Crystal	Symmetry	Method	Remark	CBM effective mass [mₑ]
monoclinic InNaTe2	No. 5	DFT-PBEsol	-	0.10
monoclinic BrI3Sn	No. 4	r2SCAN+D3(BJ)	doubtful	1.47
trigonal As2Sr3	No. 164	DFT-PBEsol	-	0.42
trigonal Ge2O6Ti	No. 162	r2SCAN+rVV10	-	1.32
trigonal Pb5SnTe6	No. 162	LAK	doubtful: the gap is so narrow that the bands may be inverted	0.10
triclinic O4Ra3S2Sr3	No. 2	SCAN+rVV10	-	0.53
monoclinic Mg2PbSnTe4	No. 10	hybrid DFT (HSE06)	doubtful: the gap is so narrow that the bands may be inverted	0.19
La4Se5S	Pm	AM05	-	0.53
tetragonal C4HgMgN4S4	No. 82	DFT (r2SCAN)	-	2.03
monoclinic AlAs5B2In2	No. 8	PBEsol+D3(BJ)	doubtful: the gap is so narrow that the bands may be inverted	0.06
tetragonal Ca2H2Te	No. 139	r2SCAN-L	-	0.45
monoclinic HgO6V2	No. 12	MVS	doubtful	4.86
tetragonal Al3CuN2S2	No. 115	mTASK	-	0.74
CaGe2Br6	R-3m	r2SCAN+rVV10	-	0.42
ScIn3O4Cl2Br2	Fmm2	HSE06+D3(BJ)	-	0.36
triclinic ordered MnAs2.5P1.5	No. 1	hybrid DFT (HSE06)	-	0.57